RbAlSi (P63/mmc) by LDA (remark: without LO-TO splitting) => highest phonon wavenumber at q = 0 (without LO–TO splitting) 444 cm⁻¹